Calculated properties

Q: What does HSE give for K2PmErTe4 (space group P2/m, #10) (remark: 4f levels left out)?
A: The theoretical electronic band gap is 1.86 eV.